Computed values

Crystal; Space group; Functional; Result
Ba2PtCuAl4; Amm2; r2SCAN; "Ba 5p electron count per atom (filled states) 6.0; centroid of the occupied Ba 5p PDOS (EF = 0) -13.85 eV; Pt 5d electron count per atom (filled states) 9.1; centroid of the occupied Pt 5d PDOS (EF = 0) -3.96 eV; Cu 3d electron count per atom (filled states) 9.7; centroid of the occupied Cu 3d PDOS (EF = 0) -3.60 eV"
La2YSc; C2/m; r2SCAN; "La 5d electron count per atom (filled states) 2.6; centroid of the occupied La 5d PDOS (EF = 0) -1.08 eV; La 4f electron count per atom (filled states) 0.1; centroid of the occupied La 4f PDOS (EF = 0) -0.59 eV; Y 4d electron count per atom (filled states) 2.0; centroid of the occupied Y 4d PDOS (EF = 0) -0.91 eV"
Ta3RuB7; Cmcm; r2SCAN; "Ta 5d electron count per atom (filled states) 3.9; centroid of the occupied Ta 5d PDOS (EF = 0) -4.53 eV; Ru 4d electron count per atom (filled states) 7.0; centroid of the occupied Ru 4d PDOS (EF = 0) -4.39 eV; B 2p electron count per atom (filled states) 2.5; centroid of the occupied B 2p PDOS (EF = 0) -6.47 eV"
W2Co3Rh3; P-6m2; r2SCAN; "W 5d electron count per atom (filled states) 4.9; centroid of the occupied W 5d PDOS (EF = 0) -3.34 eV; Co 3d electron count per atom (filled states) 7.7; centroid of the occupied Co 3d PDOS (EF = 0) -2.30 eV; Rh 4d electron count per atom (filled states) 8.2; centroid of the occupied Rh 4d PDOS (EF = 0) -3.54 eV"
LaPtAgSn2; P4/nmm; r2SCAN; "Ag 4d electron count per atom (filled states) 9.8; centroid of the occupied Ag 4d PDOS (EF = 0) -5.07 eV; Sn 5s electron count per atom (filled states) 1.4; centroid of the occupied Sn 5s PDOS (EF = 0) -7.80 eV; Sn 5p electron count per atom (filled states) 2.9; centroid of the occupied Sn 5p PDOS (EF = 0) -3.03 eV"
La2Ti3O9; C2/m; r2SCAN; "La 5d electron count per atom (filled states) 1.1; mean energy of the filled lanthanum 5d states measured from the valence band edge -2.78 eV; La 4f electron count per atom (filled states) 0.2; mean energy of the filled lanthanum 4f states measured from the valence band edge -1.64 eV; Ti 3d electron count per atom (filled states) 1.9; mean energy of the filled titanium 3d states measured from the valence band edge -3.35 eV"
C8H17N5O5Zn; C2; r²SCAN+rVV10; "Zn 3d electron count per atom (filled states) 10; mean energy of the filled zinc 3d states measured from the valence band edge -4.50 eV; C 2p electron count per atom (filled states) 2.7; mean energy of the filled carbon 2p states measured from the valence band edge -4.88 eV; O 2p electron count per atom (filled states) 4.9; mean energy of the filled oxygen 2p states measured from the valence band edge -3.94 eV"
C3H12B5NO10; P-1; r²SCAN+rVV10; "O 2p electron count per atom (filled states) 4.9; mean energy of the filled oxygen 2p states measured from the valence band edge -2.85 eV; N 2p electron count per atom (filled states) 4.0; mean energy of the filled nitrogen 2p states measured from the valence band edge -6.52 eV"
Rb2CeBiSe4; P2/m; r²SCAN+rVV10; "Rb 4p electron count per atom (filled states) 6.0; mean energy of the filled rubidium 4p states measured from the valence band edge -11.82 eV; Ce 5d electron count per atom (filled states) 1.7; Ce 4f electron count per atom (filled states) 1.2; mean energy of the filled cerium 4f states measured from the valence band edge -0.26 eV; Bi 6s electron count per atom (filled states) 2.0"
Sr8Ga2Al; C2/m; r2SCAN; "Ga 4s electron count per atom (filled states) 1.7; centroid of the occupied Ga 4s PDOS (EF = 0) -5.55 eV; Ga 4p electron count per atom (filled states) 3.7; centroid of the occupied Ga 4p PDOS (EF = 0) -0.89 eV; Al 3p electron count per atom (filled states) 3.5; centroid of the occupied Al 3p PDOS (EF = 0) -0.90 eV"
LaPd2Al8; C2/m; r2SCAN; "Al 3p electron count per atom (filled states) 2.1; centroid of the occupied Al 3p PDOS (EF = 0) -3.67 eV"
Cs4AuSF; I4mm; r²SCAN+rVV10; "Cs 5p electron count per atom (filled states) 5.9; mean energy of the filled cesium 5p states measured from the valence band edge -8.53 eV; Au 5d electron count per atom (filled states) 10; mean energy of the filled gold 5d states measured from the valence band edge -2.53 eV; S 3p electron count per atom (filled states) 5.4; mean energy of the filled sulfur 3p states measured from the valence band edge -0.18 eV"
Na2TiCl4; Pbam; r²SCAN+U; "Ti 3d electron count per atom (filled states) 2.6; mean energy of the filled titanium 3d states measured from the valence band edge -1.24 eV; Cl 3p electron count per atom (filled states) 5.7; mean energy of the filled chlorine 3p states measured from the valence band edge -4.22 eV"
Y2IrPdAl4; Amm2; r2SCAN; "Al 3p electron count per atom (filled states) 2.2; centroid of the occupied Al 3p PDOS (EF = 0) -2.89 eV"
Ca3LaSb3; P213; r²SCAN+rVV10; "La 5d electron count per atom (filled states) 2.1; La 4f electron count per atom (filled states) 0.2; mean energy of the filled lanthanum 4f states measured from the valence band edge -1.14 eV; Sb 5s electron count per atom (filled states) 1.7; mean energy of the filled antimony 5s states measured from the valence band edge -8.58 eV; Sb 5p electron count per atom (filled states) 4.5"
C36H36N2O3Zn; C2; r²SCAN+rVV10; "C 2p electron count per atom (filled states) 2.8; mean energy of the filled carbon 2p states measured from the valence band edge -5.26 eV; O 2p electron count per atom (filled states) 4.7; mean energy of the filled oxygen 2p states measured from the valence band edge -3.97 eV"
BaY3F11; P-1; r2SCAN; "Ba 5p electron count per atom (filled states) 5.9; mean energy of the filled barium 5p states measured from the valence band edge -8.32 eV; Y 4d electron count per atom (filled states) 0.9; mean energy of the filled yttrium 4d states measured from the valence band edge -2.45 eV; F 2p electron count per atom (filled states) 5.6; mean energy of the filled fluorine 2p states measured from the valence band edge -1.59 eV"
KIn2PaCl8; P2/m; r²SCAN+rVV10; "Pa 5f electron count per atom (filled states) 1.6; mean energy of the filled protactinium 5f states measured from the valence band edge -3.03 eV; Cl 3p electron count per atom (filled states) 5.3; mean energy of the filled chlorine 3p states measured from the valence band edge -3.12 eV"
GdCrO4; I4122; r²SCAN+U; "Gd 5d electron count per atom (filled states) 1.1; mean energy of the filled gadolinium 5d states measured from the valence band edge -4.61 eV; Gd 4f electron count per atom (filled states) 7.0; mean energy of the filled gadolinium 4f states measured from the valence band edge -3.95 eV; Cr 3d electron count per atom (filled states) 3.9; mean energy of the filled chromium 3d states measured from the valence band edge -4.96 eV"
GaCr2V2Se8; Imm2; r2SCAN; "Ga 4s electron count per atom (filled states) 1.1; centroid of the occupied Ga 4s PDOS (EF = 0) -7.91 eV; Ga 4p electron count per atom (filled states) 1.7; Cr 3d electron count per atom (filled states) 4.8; centroid of the occupied Cr 3d PDOS (EF = 0) -2.41 eV; V 3d electron count per atom (filled states) 3.7"
CdHfSiO5; C2/c; r2SCAN; "O 2p electron count per atom (filled states) 5.1; mean energy of the filled oxygen 2p states measured from the valence band edge -2.21 eV"
ordered CuSiAs1.5P0.5; C2; r2SCAN; "Cu 3d electron count per atom (filled states) 9.6; centroid of the occupied Cu 3d PDOS (EF = 0) -3.00 eV; Si 3p electron count per atom (filled states) 2.5; As 4s electron count per atom (filled states) 1.6; centroid of the occupied As 4s PDOS (EF = 0) -11.07 eV; As 4p electron count per atom (filled states) 3.7"
Y8CSe4S3; R-3m; r2SCAN; "Y 4d electron count per atom (filled states) 2.1; C 2p electron count per atom (filled states) 3.4; centroid of the occupied C 2p PDOS (EF = 0) -2.69 eV; Se 4p electron count per atom (filled states) 4.7; centroid of the occupied Se 4p PDOS (EF = 0) -4.76 eV; S 3p electron count per atom (filled states) 4.6"
ordered Ba0.25Sr1.75CuCoO6; Cm; r²SCAN+U; "Ba 5p electron count per atom (filled states) 5.9; centroid of the occupied Ba 5p PDOS (EF = 0) -9.86 eV; Cu 3d electron count per atom (filled states) 8.9; centroid of the occupied Cu 3d PDOS (EF = 0) -3.39 eV; Co 3d electron count per atom (filled states) 6.8; centroid of the occupied Co 3d PDOS (EF = 0) -4.77 eV"
C18H14F4N2O2; P-1; r²SCAN+rVV10; "N 2p electron count per atom (filled states) 3.6; mean energy of the filled nitrogen 2p states measured from the valence band edge -4.76 eV; F 2p electron count per atom (filled states) 5.2; mean energy of the filled fluorine 2p states measured from the valence band edge -6.79 eV"
Ni2PdSb; Pmmn; r2SCAN; "Ni 3d electron count per atom (filled states) 9.0; centroid of the occupied Ni 3d PDOS (EF = 0) -1.70 eV; Pd 4d electron count per atom (filled states) 9.4; centroid of the occupied Pd 4d PDOS (EF = 0) -3.41 eV; Sb 5s electron count per atom (filled states) 1.6; centroid of the occupied Sb 5s PDOS (EF = 0) -10.85 eV"
LaAg3F12; R-3c; r2SCAN; "F 2p electron count per atom (filled states) 5.5; mean energy of the filled fluorine 2p states measured from the valence band edge -1.99 eV"
C4H5CdClN2O3; P21/c; r²SCAN+rVV10; "Cd 4d electron count per atom (filled states) 10; mean energy of the filled cadmium 4d states measured from the valence band edge -6.06 eV; C 2p electron count per atom (filled states) 2.6; mean energy of the filled carbon 2p states measured from the valence band edge -4.44 eV; O 2p electron count per atom (filled states) 4.9; mean energy of the filled oxygen 2p states measured from the valence band edge -3.17 eV"
Ca2Pd3As5; Ibam; r2SCAN; "Pd 4d electron count per atom (filled states) 9.2; centroid of the occupied Pd 4d PDOS (EF = 0) -3.68 eV; As 4s electron count per atom (filled states) 1.7; centroid of the occupied As 4s PDOS (EF = 0) -11.27 eV; As 4p electron count per atom (filled states) 3.7; centroid of the occupied As 4p PDOS (EF = 0) -3.85 eV"
K3Al4(PO4)2F9; P21/m; r2SCAN; "O 2p electron count per atom (filled states) 5.1; mean energy of the filled oxygen 2p states measured from the valence band edge -2.60 eV; F 2p electron count per atom (filled states) 5.7; mean energy of the filled fluorine 2p states measured from the valence band edge -3.77 eV"
Ni3P2Se8; P-3m1; r²SCAN+rVV10; "Ni 3d electron count per atom (filled states) 8.8; mean energy of the filled nickel 3d states measured from the valence band edge -1.38 eV; P 3p electron count per atom (filled states) 2.9; Se 4p electron count per atom (filled states) 4.4; mean energy of the filled selenium 4p states measured from the valence band edge -3.42 eV"
Pt3BiSbSe2; C2/m; r2SCAN; "Pt 5d electron count per atom (filled states) 8.9; centroid of the occupied Pt 5d PDOS (EF = 0) -3.64 eV; Bi 6s electron count per atom (filled states) 1.9; centroid of the occupied Bi 6s PDOS (EF = 0) -11.23 eV; Bi 6p electron count per atom (filled states) 2.9; centroid of the occupied Bi 6p PDOS (EF = 0) -3.70 eV"